(101) surface of α-cristobalite SiO₂ with 4.9 Q³ silanols/nm², band of the symmetric C-H stretch of CH3 bonded to O (one mode per cell) at the reacting site after the step O-H* + SiMe3(OMe) → O-SiMe2(OMe)* + CH4, slab model with a cell area of 1.6 nm²; DFT-PBEsol (remark: the product may have lower forms); mean bond length ⟨r⟩ of the stretching bonds: 1.104 Å
GeSe in the amorphous state, reaction Ge-Se + HCl → Ge-Cl + H-Se of one molecule with one Ge-Se bond, at one 2.48 Å bond picked for a low product, with the attacked Ge bonded to 2 Se and 2 Ge, and the leaving Se to 2 Ge at an angle of 86° to the bond, before the molecule comes; r2SCAN+rVV10 (remark: a learned potential made the glass); Bader charge on Ge at the site of attack: 0.43 e; leaving Se Bader charge: -0.54 e